DFT results

With PBEsol, we obtain for Li2AgZn (P4/mmm) (at 6 GPa) a lowest zone-center optical phonon frequency (negative if imaginary) of 120.8 cm-1.

With rSCAN, we obtain for Li7O2Cl3 (I4/mmm) (at 3 GPa) a calculated bandgap of 6.02 eV.